Calculated properties

When C6H13ClN2 (Cmc21, No. 36) is calculated with TASK, the calculated minimum direct energy gap is 6.566 eV.
When Cr2IrO8P (Cmmm, No. 65) is calculated with DFT-PBEsol, the density of states within about 0.4 eV of the Fermi energy is 0.287 states/eV per atom, the spin polarization near the Fermi level is 77.40 % and the maximum site-projected spin moment is 2.272 μB.
We ran rSCAN on Al2Ge2H12N2 (P21/c, No. 14) and found that its m_h* (harmonic average over directions) is 1.493 mₑ.
We ran DFT (LDA) on CNNbW (P3m1, No. 156) (at p = 9 GPa) and found that its density of states within about 0.2 eV of the Fermi energy is 0.449 states/eV per atom.
When Cu3Au-type InPt3 is calculated with DFT-PBEsol, the density of states within about 0.2 eV of the Fermi energy is 0.746 states/eV per atom and the avg. Fermi velocity v_F is 3.977 10⁵ m/s.
We ran DFT-HSE06 on In2B2Al3As7 (R3m) (-3% biaxial strain in the (0001) plane) and found that its calculated band-gap energy is 0.19 eV.
We ran rev-vdW-DF2 on SSe2Sn2TeZn2 (P3m1, No. 156) (at p = 4 GPa) and found that its average volume per atom is 25.0 Å³ per atom.
We ran PBEsol+D3(BJ) on monoclinic benzene (C6H6) (+3% biaxial strain parallel to (001), zero out-of-plane strain) (remark: doubtful) and found that its m_h* (harmonic average over directions) is 3.110 mₑ.
When Ag3BiSe4 (I-42m, No. 121) (-1.2% (001) biaxial strain) is calculated with DFT-r2SCAN, the average volume per atom is 28.2 Å³ per atom.
When ZrMoSe2Te2 (P2/m) is calculated with r2SCAN+rVV10, the theoretical density is 6.455 g cm⁻³, the nearest-neighbor distance averaged over all atoms is 2.681 angstrom, the cell parameter a is 6.397 angstrom, the lattice parameter b is 3.675 angstrom, the unit-cell edge length c is 6.579 angstrom and the lattice angle β of the conventional cell is 93.31 deg.
We ran DFT-r2SCAN on Al5PSb4 (R3m, No. 160) (+1.5% biaxial strain parallel to (0001), zero out-of-plane strain) and found that its m_h* (harmonic average over directions) is 0.219 mₑ, its energy relative to the unstrained structure is 5.500 meV/atom and its mean in-plane stress (negative in compression) is 2.057 GPa.
We ran rVV10 on C16H24B2P2 (P-1, No. 2) (at p = 2 GPa) and found that its m_h* (harmonic average over directions) is 1.548 mₑ.
We ran MACE-MPA-0 (machine-learned potential) on BaO8SrZr3 (Cm, No. 8) and found that its bulk modulus is 98 GPa.
We ran MS2 on Se5TaW (C2/c, No. 15) (remark: doubtful: it includes the strain energy of another functional's geometry) and found that its E_form is -0.09 eV atom⁻¹.
We ran r2SCAN+rVV10 on Ba2CrNbO6 (Fm-3m, No. 225) (remark: not the ground state; doubtful: it includes the strain energy of another functional's geometry) and found that its E_form is -3.16 eV atom⁻¹.
When Co8MoNb2Ta (P3m1, No. 156) is calculated with MACE-MPA-0 (machine-learned potential), the average volume per atom is 12.7 Å³ per atom.
When Y2ZnPtO6 (C2/m) is calculated with DFT-r2SCAN (remark: doubtful), the average electron effective mass is 1.67 mₑ.
We ran DFT-PBEsol on C2CaN2S2 (C2/c, No. 15) (remark: doubtful) and found that its m_h* (harmonic average over directions) is 1.166 mₑ.
We ran HSE06+D3 on BrCN (R3m, No. 160) and found that its calculated minimum direct energy gap is 6.975 eV and its m_h* (harmonic average over directions) is 1.832 mₑ.
When Zr3VO (Cmcm) (spins alternating (001) planes) is calculated with DFT-PBEsol, the average volume per atom is 16.5 Å³ per atom.
We ran rVV10 on C20H8Se2 (P21/c, No. 14) and found that its m_h* (harmonic average over directions) is 3.798 mₑ.
We ran DFT-r2SCAN on C3Sn2Zr5 (R-3m, No. 166) (using the Zr5Zn2C3 cell parameters) and found that its density of states within about 0.2 eV of the Fermi energy is 0.264 states/eV per atom.
We ran TASK on Au2CoPd (P4/mmm, No. 123) and found that its magnetic moment is 0.54 μB per atom.
We ran AM05 on CdTe (P63/mmc, No. 194) (at p = 4 GPa) and found that its avg. Fermi velocity v_F is 3.407 10⁵ m/s.
When Cs2SO3 (P-3m1) is calculated with DFT-PBEsol, the E_form is -1.81 eV atom⁻¹. Experimentally, Cs2SO3 (phase not stated) has a formation enthalpy of -1134.7 kJ/mol (single crystal, 298 K).
When Ac2ClNO (P3m1, No. 156) is calculated with DD-RSH-CAM, the calculated band-gap energy is 3.51 eV.
We ran r2SCAN-L on CuMnZr2 (Immm, No. 71) (remark: doubtful: it includes the strain energy of another functional's geometry) and found that its energy per atom referenced to the P4/mmm-ordered phase with 33% unlike pairs is 24.67 meV/atom.
When CoPtGeSi3 (R3m) is calculated with DFT-PBEsol, the average volume per atom is 14.6 Å³ per atom.
We ran DFT-HSE06 on FeRh3 (P63/mmc) (remark: not the ground state; doubtful: it includes the strain energy of another functional's geometry) and found that its E_form is -0.24 eV atom⁻¹.
When SSnTe (Pmna, No. 53) is calculated with MACE-MPA-0 (machine-learned potential) (remark: doubtful: it includes the strain energy of another functional's geometry), the ΔE vs. Aem2 order is -8.417 meV/atom.
When BaLi2O2 (I41/amd, No. 141) is calculated with WC, the average electron effective mass is 0.41 mₑ.
When InRuSe4 (P21/c, No. 14) is calculated with MACE-MPA-0 (machine-learned potential) (remark: doubtful: it relaxed to a cell whose proportions differ from the given one's by over 8%), the polycrystalline shear modulus in the Voigt-Reuss-Hill approximation is 24.70 GPa, the Hill-averaged Young's modulus is 66.95 GPa, the isotropic Poisson ratio (VRH) is 0.355, the polycrystalline longitudinal sound velocity is 4.078 km/s, the S-wave velocity of the polycrystalline material is 1.931 km/s and the Debye characteristic temperature from elastic data is 230.1 K.